InCuCs2I6 (Fm-3m, no. 225) by PBE+D3 (remark: without LO-TO splitting) -> highest optical phonon frequency at Γ 120 cm^-1
Ti2SSe3 (P3m1, no. 156) by GFN1-xTB (tight binding) (remark: doubtful: it relaxed to a cell whose proportions differ from the given one's by over 8%; without LO-TO splitting) -> highest optical phonon frequency at Γ 302 cm^-1
InScN2 (R-3m, no. 166) by PET-OMAD-S (machine-learned potential) (remark: without LO-TO splitting) -> highest optical phonon frequency at Γ 570 cm^-1
NiCoSi4 (P4/mmm, no. 123), at 6 GPa by GFN1-xTB (tight binding) (remark: without LO-TO splitting) -> highest optical phonon frequency at Γ 391 cm^-1